1. Pt(111) at zero adsorbate coverage, etch step Cl2(g) → Cl (on 1 Pt) + Cl (on 3 Pt) (Cl2 breaking its Cl-Cl bond), surface unit cell of 1.07 nm²: rev-vdW-DF2//r2SCAN+rVV10 (remark: not checked against measurements; its electronic state is in doubt) ΔE_rxn (separated reactants → product) -2.54 eV
2. amorphous InGaZnO4 (cooled at 3 K/ps), Zn atom (bonded to 4 O and 1 H; to 4 O without the defect; 2.16 Å from the defect) at an O vacancy holding one H (charge -1; as H on metal; the missing O was bonded to 2 In, 1 Ga and 1 Zn; nearest metals Zn at 1.7 Å, Ga at 1.7 Å, In at 2.0 Å, In at 2.3 Å and Zn at 3.2 Å): HSE06 on r2SCAN geometries (remark: such values missed their lab check; a learned potential made the glass; it may ionize in a larger cell; metals trap two of the electrons, and in HSE06 such forms are almost never as stable as charge +1) QCC C_Q for Zn-67 -19.9 MHz
3. bare Ru(0001), reaction Ru(EtCp)2 → C14H17Ru* + H* (by C-H scission; Ru(EtCp)2 = bis(ethylcyclopentadienyl)ruthenium) at a full inhibitor layer of thiophene (bound by thiophene → C4H4S*; 2.5 per nm²), less one molecule per cell,, 1.57 nm² cell: optB88-vdW//r2SCAN+rVV10 (remark: not checked against measurements) final-state energy with products adsorbed, relative to reactants at infinite separation -0.65 eV
4. α-quartz SiO2 in P3221, Ir on Si's site, net spin 2 μB at charge -3 and 1 μB at charge -4: HSE06 (remark: the spin is unsure; an unsure charge correction; such values missed their lab check) E(q = -3, R_eq of q = -4) − E(q = -3, R_eq of q = -3) 1.00 eV, S_HR in charge state -3, from the geometry of charge state -4 24, effective phonon energy ħΩ in charge state -3, along the -3/-4 configuration coordinate 31 meV, E(q = -4, R_eq of q = -3) − E(q = -4, R_eq of q = -4) 1.03 eV, S_HR in charge state -4, from the geometry of charge state -3 25, effective phonon energy ħΩ in charge state -4, along the -3/-4 configuration coordinate 32 meV
5. MoO2F2 on Mo(110) with 23.2 preadsorbed B atoms per nm², 1.12 nm² surface supercell: rev-vdW-DF2 adsorbate net charge from Bader charge analysis -0.07 e, adsorption-induced work function change 0.18 eV, highest unscaled harmonic adsorbate frequency ω_max 1003 cm⁻¹
6. dissociation step *AlH2(CH3) → *AlH2 + *CH3 on the (111) facet of Al3Sc terminated by both Al and Sc: RPBE//rev-vdW-DF2 (remark: this method puts whole depositions too far uphill) energy change of the surface reaction, each species adsorbed on its own 0.37 eV
7. monoclinic HfO2, Pd atom occupying a Hf lattice site, μ_tot(q = -1) = 1 μB, μ_tot(q = -2) = 0 μB, q = -1 in a metastable atomic configuration: HSE06 (remark: such values missed their lab check) PL FWHM (0 K, electron capture, initial charge -1) 0.54 eV
8. adsorbate-free GaN(10-10), etch step *NH2 + *NH → *N + NH3(g) (NH3 forming from NH2 and a neighbouring NH; once the site has reacted with 3 HF), 0.99 nm² supercell: HSE06-D3(BJ)//r2SCAN+rVV10 (remark: not checked against measurements; a better way to the gas may need less; the initial surface may have a lower form) overall activation energy (maximum energy rise from any state to any later state, desorption included) 4.51 eV
9. anatase TiO2 with 2 Lu for Ti and 1 O vacancy in 16 formula units, lowest arrangement found, stress-free, space group P1: r2SCAN+rVV10 (remark: not checked against measurements) average Lu bond length 2.151 Å, ECN of Lu 5.7, average Ti bond length 1.934 Å, ECN of Ti 5.7
10. B3 AlSb, interstitial N atom: HSE06 (remark: a lower state may be missing; this method missed its lab check) lowest thermodynamically stable charge state -3 e
11. 0.25 ML O(fcc)/Ir(111)-(2×2), intact adsorbed TiCl4, adsorption density 0.98 nm⁻²: r2SCAN on r2SCAN+rVV10 geometries WF after adsorption 6.04 eV
12. aqueous cleavage of the Ti-N bond of Ti(OH)3-NHTi(OH)3 (a cluster model of the oxidised surface of a nitride of Ti) by NH2OH (by its O), 3 extra explicit H2O, [etchant] = 1 M, incoming ligand coordinates to the metal first: ωB97M-V/SMD//B3LYP-D4 (remark: this method missed its lab check; in ωB97M-V/SMD it lies below a neighboring minimum, so is no barrier from that side; includes the metal's uptake of water; the metal may hold too few waters; forms with a further bridge, which can be much lower, were left out) Gibbs free energy of the first transition state (Ti-O bond formation) relative to the separated reactants at 25 °C -0.9 kJ mol⁻¹, G_rel of the 2nd TS (H transfer, 25 °C, reference: reactants at infinite separation) -5.2 kJ mol⁻¹
13. electron-impact cracking of TiOBr gas to TiBr⁺ + O + 2e⁻: B2GP-PLYP-D3(BJ)//ωB97X-D3(BJ) (remark: not checked against measurements) 0 K thermochemical threshold energy 14.13 eV
14. hexagonal Zr in P6_3/mmc, no. 194, Se replacing Zr at the I_2 fault, (0001) plane,: PBEsol on r2SCAN geometries (remark: not checked against measurements) ΔE_seg (site adjacent to the fault plane, nearest position, negative = segregation favored) -0.459 eV
15. OH-functionalized (0001) surface of 4H-SiC (one Si–OH bond per top Si atom), etch step (*C)3Si(OH) + HF(g) + HF(g) → (*C)2SiF(OH) + *CH + HF(g) (HF breaking the Si-C back bond, with a second HF as the proton's relay), 0.98 nm² supercell: HSE06-D3(BJ)//r2SCAN+rVV10 with a ωB97M-V cluster correction (remark: not checked against measurements; on the hexagonally stacked one of this polytype's two terraces) ΔE_ads of the co-adsorbed reactant pair (negative if favorable) -0.98 eV, reaction energy from separated reactants to separated products 1.56 eV, E(adsorbed products) − E(separated reactants) 1.18 eV, desorption energy of the gas-phase product 0.39 eV
16. reactant complex (RC) for the abstraction Nb(CH3O)5(g) + H(g) → Nb(CH3O)4(HCHO)(g) + H2(g), in the doublet electronic state: PBE0-D3(BJ)//ωB97X-D3(BJ) (remark: not checked against measurements) 298 K enthalpy referenced to the isolated reactants -2.0 kJ mol⁻¹
17. Si(001)-2×1 with all other surface sites capped by H, band of the Ge-B stretch of BH2 bonded to Ge and Si (mixed with the Si-B stretch of BH2 bonded to Ge and Si; motion of the slab's own bonds; one mode per cell) at the reacting site after the step B2H6(g) → BH3* + BH3(g) (at the two atoms of one dimer (bare Si and bare Ge)), 2.4 nm² supercell: rev-vdW-DF2 (remark: not checked against measurements; the product may have lower forms) IR intensity per cell with the field normal to the surface 0.4 km/mol
18. gas-phase reaction SiI3OC(CH3)(CHC(CH3)(O)) → CH3CCC(CH3)O + SiI3OH: transition-state theory on PBE0-D3(BJ) with Lindemann falloff (remark: the same calculation in ωB97M-V missed its lab check on main-group rates) log10(k_uni/s⁻¹) at 300 °C, 100 Pa N2 buffer gas -14.0
19. S substituting for one Ir atom at a depth of 0.6 Å in Si-terminated IrSi(011), axis convention b < a < c, S relaxes away from the substitutional site: RPBE on rescaled rev-vdW-DF2 geometries (remark: the same calculation in rev-vdW-DF2 missed its lab check on pure metals) S_Ir defect formation energy with chemical potentials from gas-phase H2S minus H2 for S and the elemental solid for Ir 0.72 eV
20. gaseous Co(O2CH)2⁺, triplet, cation of: bis(formato)cobalt: B2GP-PLYP-D3(BJ)//ωB97X-D3(BJ) (remark: spin-contaminated) change in electronic energy from triplet to quintet 0.66 eV
21. vapor-phase BH2(NCO) splitting into neutral BH2 and NCO fragments: CCSD(T)//ωB97X-D3(BJ) (remark: not checked against measurements) BDE at 0 K 5.87 eV
22. hydroxylated anatase TiO2(001) surface with 4.7 terminal OH per square nanometre, etch step *Ti + *OH + HF(g) + NH3(g) → *Ti-F + H2O(g) + NH3(g) (HF turning OH into H2O, with NH3 as the proton's relay), surface unit cell of 1.28 nm²: ωB97M-V//r2SCAN+rVV10 (remark: not checked against measurements; a barrierless path may exist; a higher saddle may lie on the way; the product is barely a minimum; the saddle covers only a later part of the step; the saddle covers only part of the step) barrier for the reverse step, starting from the adsorbed products 0.06 eV
23. ZrF4 in amorphous form, reaction Zr* + F* + Hacac(g) → Zr(acac)* + HF(g) at a top Zr atom (originally bonded to 6 F), surface unit cell of 1.39 nm²: RPBE//r2SCAN+rVV10 (remark: not checked against measurements; one site of one small amorphous model) ligand uptake energy (negative = exothermic) 0.31 eV
24. initially bare TiN(100) with 5.6 N per nm² removed and 3 F put in place of each, reaction N(surface) + 3/2 F2(g) → 3 F(surface) + 1/2 N2(g), surface unit cell of 0.71 nm²: RPBE//r2SCAN+rVV10 (remark: not checked against measurements; a rebuilt layer, which a real surface needn't reach) mean energy of reaction for building up this coverage from zero -10.15 eV
25. bare ZrN(100), etch step *NH + HBr(g) → Br (on 1 Zr) + *NH-H (HBr splitting its H-Br bond; once the site has reacted with 1 HBr), 1.36 nm² cell: rev-vdW-DF2//r2SCAN+rVV10 (remark: not checked against measurements; a barrierless path may exist) barrier height measured from the adsorbed state 0.47 eV, transition-state energy vs. reactants at infinite separation -0.26 eV, reverse barrier 1.70 eV
26. amorphous mixed oxide of indium, gallium and zinc in the atomic proportions 1:1:4, Zn atom (bonded to 4 O; 2.27 Å from the defect) at an O vacancy holding two H (charge +2; as one H on metal and a hydroxyl; the missing O was bonded to 1 Ga and 2 Zn; nearest metals Ga at 1.8 Å, Zn at 1.9 Å, Zn at 2.9 Å, Ga at 3.3 Å and Zn at 3.4 Å): r2SCAN (remark: such values missed their lab check; a learned potential made the glass; the sign means little, as η is near 1) QCC C_Q for Zn-67 23.9 MHz, EFG tensor asymmetry 0.99
27. O_ad on free-standing ML SnO: dielectric-dependent range-separated hybrid r2SCAN stable charge state at midgap Fermi level 0.00 e, most positive stable charge state 2 e, minimum stable charge state -2 e
28. the asymmetric 61.9° grain boundary (1 -5 5)/(-7 -1 1) (Σ17) in L12 Al3Li: r2SCAN (remark: not checked against measurements; sensitive to the k-points) GB energy 0.46 J m-2
29. gas-phase dissociative ionization e⁻ + IrH(chd) → IrH⁺ + chd + 2 e⁻, chd: 1,3-cyclohexadiene: r2SCAN-D4//ωB97X-D3(BJ) (remark: not checked against measurements) 0 K thermochemical threshold energy 12.08 eV
30. Al-terminated γ-TiAl(110) surface with one topmost-layer Al atom replaced by Sn, 4-atom cell indexing: BEEF-vdW on rescaled rev-vdW-DF2 geometries (remark: the same calculation in rev-vdW-DF2 missed its lab check on pure metals) energy change on replacing one aluminum atom with tin (source: solid α-tin, sink: solid aluminum) -0.44 eV, energy change on moving the impurity to this site from an equivalent site 5.5 Å below the surface -0.89 eV
31. the gas-phase protolysis Ir(acac)(CO)2 + H2O2 → Ir(OOH)(CO)2 + Hacac, Hacac: acetylacetone (enol), acac: acetylacetonate: PW6B95-D3(BJ)//ωB97X-D3(BJ) (remark: the same calculation in ωB97M-V missed its lab check on activation energies; the saddle lies below the separated products; part of the path wasn't followed, so the barrier may be higher) enthalpy of activation at 298 K (singlet pathway, from separated reactants) 42.9 kJ mol⁻¹
32. monoclinic ZrO2 in P21/c, Cr on Zr's site, net spin 3 μB at charge -1 and 4 μB at charge -2: r2SCAN + one-dimensional multiphonon theory with HSE06 coupling (remark: one vibration describes it poorly; from an extrapolated curve; such values missed their lab check badly, and real capture can be far faster) electron capture cross-section σ_n at 300 K via direct multiphonon emission, defect charge q = -1 before capture 4.1e-21 cm²